Computed values

1. Hf2Sn2Se3S5 (Cm), sheet, 1 layer: rVV10 (remark: doubtful: the gap is so narrow that the bands may be crossed or inverted) theoretical bandgap energy 0.10 eV